Calculated properties

* single tungsten atom on the (110) face of rhodium: PBEsol distance to the nearest Rh atom (at the easiest hop's saddle) 2.34 Å, height above the clean surface's outermost atom (at the easiest hop's saddle) 0.89 Å, Bader charge (at the easiest hop's saddle) 0.78 e, magnitude of its Hirshfeld spin moment (at the easiest hop's saddle) 0.00 μB